Computed values

V(110) on TiO2(100) (rutile structure) by r²SCAN+rVV10 -> interlayer distance at the interface 1.24 Å
film of Rh (001) on orthorhombic perovskite-structured YAlO₃ (001) by r²SCAN+rVV10 -> interlayer distance at the interface 1.89 Å
film of Re (0001) on Al₂O₃ (011̄2) (corundum type) by r²SCAN+rVV10 -> interlayer distance at the interface 2.18 Å
film of Pt (001) on Ca-terminated orthorhombic perovskite-structured CaSnO₃ (010) by r²SCAN+rVV10 -> interlayer distance at the interface 2.41 Å
film of Rh (001) on rock salt-structured MgO (001) by r²SCAN+rVV10 -> interlayer distance at the interface 2.46 Å
film of Pd (001) on BaO-terminated cubic perovskite-structured BaZrO₃ (001) by r²SCAN+rVV10 -> interlayer distance at the interface 2.37 Å
film of Ti (0001) on fluorite-structured ThO₂ (110) by r²SCAN+rVV10 -> interlayer distance at the interface 1.51 Å
Ta(110) on CaF2(110) (fluorite structure) by r²SCAN+rVV10 -> interlayer distance at the interface 2.39 Å